Calculated properties

Task: estimate the dielectric-dependent range-separated hybrid r2SCAN result for OH on an outer site of N in free-standing monolayer MoSi2N4 (remark: such values missed their lab check).
Answer: (+1/0) donor level above the valence band 0.27 eV, (+1/0) donor level below the conduction band 2.58 eV and (+1/0) transition level referenced to vacuum -5.76 eV

Task: estimate the ωB97X-D3(BJ) result for gaseous Ir(Me-amd)(CO)2 (name: dicarbonyl(N,N'-dimethylacetamidinato)iridium).
Answer: zero point energy (ZPE) 4.078 eV

Task: estimate the HSE06 result for Si on Zn's site in ZnTe in F-43m (remark: a charge may not be stable).
Answer: lowest stable defect charge state -2 e

Task: estimate the r2SCAN+rVV10 result for RuO4 adsorbed on a full inhibitor layer of butanal (bound by butanal → C4H7O* + ½ H2; 3.8 per nm²) on Ru(0001) (clean surface) (1.57 nm² periodic slab model) (remark: not checked against measurements; it binds more strongly between the inhibitors; the adsorbed precursor is ionized, so this holds only at about one per cell).
Answer: molecular ΔE_ads (negative for binding) -1.10 eV

Q: What does rev-vdW-DF2 give for CCHCHCCHC(C)O* → CCHCHCCHCC* + O* on Rh(211)?
A: The TS C···O distance (bond cleavage) is 1.93 Å, the magnitude of the imaginary vibrational wavenumber at the saddle point, slab kept rigid is 435 cm^-1, the net Bader charge on the adsorbate in the activated complex is -1.61 e and the zero-point energy correction to the forward activation energy is -0.11 eV.

Task: estimate the r2SCAN+rVV10 result for rutile TiO2 with 2 Bi for Ti and 1 O vacancy in 8 formula units (lowest arrangement found, stress-free, space group Cm, the ideal rutile cell's axes a ≤ b) (remark: this method missed its lab check; the cell is polar, so this may be a frozen ferroelectric's response; undoped rutile TiO2 comes out much too soft).
Answer: frequency of the soft mode polarized along a 230 cm^-1, polar soft-mode frequency ω_SM along b 230 cm^-1, frequency of the soft mode polarized along c 131 cm^-1, a-axis soft-mode contribution normalized to the a-axis ionic dielectric constant 0.28, proportion of the ionic dielectric response along b arising from the soft phonon 0.28 and soft-mode fraction of the ionic dielectric tensor component ε_ion,cc 0.22

Q: What does LAK ΔSCF on r2SCAN geometries give for an O atom (neighbours Ga at 1.96 Å (which has 4 O), In at 2.19 Å (5 O), In at 2.21 Å (5 O), In at 2.25 Å (5 O); 2.71 Å from the defect) at an O vacancy (charge +2; the missing O was bonded to 2 In, 1 Ga and 1 Zn; nearest metals Ga at 2.1 Å, In at 2.2 Å, In at 2.7 Å, Zn at 2.9 Å and Ga at 3.1 Å) in low-density a-InGaZnO₄ (ρ = 4.75 g/cm³) (remark: not checked against measurements; a learned potential made the glass; includes a lasting rearrangement of the glass; without the cell's charged background, about 0.2 eV higher per unit of positive charge)?
A: The E_B(O 1s) − ⟨E_B(O 1s, defect-free film)⟩ is 1.17 eV.

Task: estimate the HSE06 result for V_O with 2 added H near the a-HfO₂/a-InGa₃Zn₂O₈ interface (1.0 Å deep in a-HfO₂, measured from interface 1) (remark: one site in one model; one charge is only metastable; this method missed its lab check).
Answer: E(+2/0) − E_V, with E_V of amorphous InGa₃Zn₂O₈ 3.60 eV

Task: estimate the r2SCAN with half a core hole result for an O atom (neighbours In at 2.11 Å (which has 5 O), In at 2.12 Å (6 O), In at 2.21 Å (5 O), In at 2.32 Å (6 O)) in a-In–Ga–Zn–O with cation ratio In:Ga:Zn = 2:1:1 (pristine, quenched model 4, 1 eV broadening, energies calibrated against the measured ZnO peak) (remark: such values missed their lab check; a learned potential made the glass).
Answer: O K-edge absorption onset at a cross section of 0.25 Mb 531.40 eV, spectral centroid E_c of the oxygen K-edge absorption in the range 528 to 548 eV 538.28 eV, O K-edge NEXAFS peak position (1st of 3) 533.3 eV, hν at the 2nd of 3 O K-edge absorption maxima 535.8 eV and photon energy at the 3rd of 3 O K-edge absorption maxima 540.2 eV

Q: What does PBEsol ΔSCF on r2SCAN+rVV10 geometries give for a C atom (in C10H23MoN3; bonded to 2 H and N) of the adsorbed product of the step O-Mo(NtBu)2(NMe2)* + O → O-Mo(NtBu)2(NMeCH2)* + OH (earlier: Mo(NtBu)2(NMe2)2 binds at O-H and loses NMe2 as HNMe2) on α-cristobalite SiO2(101) with 4.9 single silanols per nm² (coverage 0.61 per nm²) (remark: its lab check passed, but had no case like this; the product may have lower forms; less sure, as electrons probably drifted into a level that the hole pulls down)?
A: The binding energy E_b of the carbon 1s level with respect to the vacuum level of the surface without adsorbates (calibrated to one measured line) is 290.65 eV.

Task: estimate the HSE06 (partly with r2SCAN force constants) + T-matrix and Boltzmann transport result for interstitial Na in 3C-SiC in F-43m (charge +1, no free-carrier scattering) (remark: the same calculation in r2SCAN missed its lab check on dopants that give free carriers; the defect's scattering is probably a little low; may not be converged in the phonon mesh).
Answer: κ_ph (T = 300 K, n_def = 1 × 10¹⁷ cm⁻³) 540 W/(m K), lattice thermal conductivity κ_L (300 K, 1e18 defects/cm³) 532 W/(m K), lattice thermal conductivity (LTC) with 1 × 10^19 defects/cm^3 at T = 300 K 468 W/(m K), phononic thermal conductivity at 300 K with 1 × 10²⁰ defects per cubic centimeter 286 W/(m K) and k_L (300 K, defect conc. 1e21 cm⁻³) 132 W/(m K)

Q: What does ωB97X-D3(BJ) give for gaseous LaF3⁺ (doublet, cation of: lanthanum trifluoride)?
A: The zero point energy (ZPE) is 0.119 eV.